Within optB88-vdW//PBE0-D3(BJ), the gas-phase reaction Sc(Me-amd)3 → Sc(Me-amd)2 + Me-amd (Me-amd: N,N'-dimethylacetamidinate) (remark: not checked against measurements) is found to have a reaction enthalpy at 298 K of 433.7 kJ/mol.